{"formula": "Ga4TeS3", "sg": "P3m1", "case": "neutral Te-on-Ga antisite (site 4 of 4), 32-atom cell, from the pure elements", "xc": "r²SCAN+D3(BJ)", "formation energy [eV]": 3.77}
{"formula": "ordered Ga0.25Al0.75N", "sg": "I-42m, no. 121", "case": "neutral aluminum-on-gallium antisite (Al_Ga), 40-atom supercell, elemental reference states", "xc": "DFT (PBEsol)", "formation energy [eV]": -1.72}
{"formula": "L21 Ni2CuSb", "case": "neutral copper vacancy defect (Vac_Cu), 32-atom supercell, elemental reference states", "xc": "HSE06 hybrid DFT", "remark": "doubtful: it includes the strain energy of another functional's geometry", "formation energy [eV]": 0.55}
{"formula": "Mg2RhAu4", "sg": "I4/mmm, no. 139", "case": "neutral rhodium-on-gold antisite (Rh_Au), 28-atom supercell, elemental reference states", "xc": "PET-OMat-S (machine-learned potential)", "formation energy [eV]": 0.85}
{"formula": "Rb2PdHg2Cl8", "sg": "C2/m, no. 12", "case": "neutral palladium-on-mercury antisite (Pd_Hg), 26-atom supercell, elemental reference states", "xc": "r²SCAN+D3(BJ)", "formation energy [eV]": 0.92}
{"formula": "Ca5Ge3", "sg": "I4/mcm", "case": "neutral Ge interstitial, 32-atom cell, Ge-rich", "xc": "PET-OMat-S (machine-learned potential)", "formation energy [eV]": 0.69}
{"formula": "TaNbW2Co12", "sg": "Pmm2", "case": "neutral W vacancy (site 2 of 2), 32-atom cell, from the pure elements", "xc": "PET-OMat-S (machine-learned potential)", "formation energy [eV]": 3.62}
{"formula": "MgIrAgIn", "sg": "F-43m, no. 216", "case": "neutral iridium vacancy defect (Vac_Ir), 32-atom supercell, elemental reference states", "xc": "PET-OMat-S (machine-learned potential)", "formation energy [eV]": 0.46}
{"formula": "Na2CdSiSe4", "sg": "I-42m, no. 121", "case": "neutral native selenium interstitial (Se_i), 32-atom supercell, elemental reference states", "xc": "DFT-LDA", "remark": "doubtful: it includes the strain energy of another functional's geometry", "formation energy [eV]": 0.84}
{"formula": "Au2Cu2Sn", "sg": "P4/mbm, no. 127", "case": "neutral gold vacancy defect (Vac_Au), 30-atom supercell, elemental reference states", "xc": "PET-OMat-S (machine-learned potential)", "formation energy [eV]": 0.86}
{"formula": "YScInN3", "sg": "C2, no. 5", "case": "neutral indium vacancy defect (Vac_In) (site 2 of 2), 48-atom supercell, elemental reference states", "xc": "SevenNet-l3i5+D3(BJ) (machine-learned potential)", "formation energy [eV]": 2.40}
{"formula": "Nb10Sn7", "sg": "P-31m, no. 162", "case": "neutral oxygen in an interstitial position (O_i), tin-rich, 34 atoms/cell", "xc": "SevenNet-0 (machine-learned potential)", "formation energy [eV]": -3.02}
{"formula": "Mg8LaZn4", "sg": "I4/mmm, no. 139", "case": "neutral magnesium vacancy defect (Vac_Mg) (12-fold site), 52-atom supercell, elemental reference states", "xc": "r²SCAN+SOC", "remark": "doubtful: it includes the strain energy of another functional's geometry", "formation energy [eV]": 1.37}
{"formula": "Sc2HfRu3", "sg": "P4/mmm, no. 123", "case": "neutral scandium-on-hafnium antisite (Sc_Hf), 24-atom supercell, elemental reference states", "xc": "PET-MAD-S 1.6 (machine-learned potential)", "formation energy [eV]": 0.84}
{"formula": "HfCuGaAl", "sg": "Pmmm, no. 47", "case": "neutral hydrogen in an interstitial position (H_i), 32-atom supercell, elemental reference states", "xc": "DFT (PBEsol)", "formation energy [eV]": 0.00}
{"formula": "Sc4GaC2Bi", "sg": "P-6m2, no. 187", "case": "neutral bismuth vacancy defect (Vac_Bi), 32-atom supercell, elemental reference states", "xc": "rVV10", "remark": "doubtful: it includes the strain energy of another functional's geometry", "formation energy [eV]": 1.11}
{"formula": "UCaO4", "sg": "R-3m, no. 166", "case": "neutral uranium vacancy defect (Vac_U), 24-atom supercell, elemental reference states", "xc": "SevenNet-l3i5 (machine-learned potential)", "formation energy [eV]": 21.24}
{"formula": "CuIn2Se3Cl", "sg": "P1", "case": "neutral Cu vacancy, 35-atom cell, from the pure elements", "xc": "HSE06 hybrid DFT", "remark": "doubtful: it includes the strain energy of another functional's geometry", "formation energy [eV]": 1.72}
{"formula": "RuPtZnAl", "sg": "F-43m, no. 216", "case": "neutral zinc-on-ruthenium antisite (Zn_Ru), 32-atom supercell, elemental reference states", "xc": "DFT (PBEsol)", "remark": "doubtful", "formation energy [eV]": 0.28}
{"formula": "Pt7Cu4", "sg": "P-1, no. 2", "case": "neutral copper vacancy defect (Vac_Cu) (site 1 of 2), copper-rich, 33 atoms/cell", "xc": "SevenNet-0 (machine-learned potential)", "formation energy [eV]": 1.13}
{"formula": "KLaIn2Cl6", "sg": "R3, no. 146", "case": "neutral chlorine vacancy defect (Vac_Cl) (site 1 of 2), 30-atom supercell, elemental reference states", "xc": "DFT (PBEsol)", "formation energy [eV]": 3.93}
{"formula": "Ta2Ru3Si2", "sg": "R3m, no. 160", "case": "neutral silicon vacancy defect (Vac_Si) (11-fold site), 28-atom supercell, elemental reference states", "xc": "r2SCAN meta-GGA", "formation energy [eV]": 5.17}
{"formula": "Sn4PtS2Se8", "sg": "P3m1, no. 156", "case": "neutral tin-on-sulfur antisite (Sn_S) (next to 3 Pt), 45-atom supercell, elemental reference states", "xc": "HSE06 hybrid DFT", "remark": "doubtful: it includes the strain energy of another functional's geometry", "formation energy [eV]": 0.58}
{"formula": "Li2SrSiO4 (lithium strontium orthosilicate)", "sg": "I-42m, no. 121", "case": "neutral native oxygen interstitial (O_i), 32-atom supercell, elemental reference states", "xc": "r²SCAN+D4", "remark": "doubtful: it includes the strain energy of another functional's geometry", "formation energy [eV]": 1.53}